Crystal  Symmetry  Functional  E_f [eV/atom]
CaInGa  P-6m2  r2SCAN  -0.6
MgRh3O6  P2/m  r2SCAN  -1.3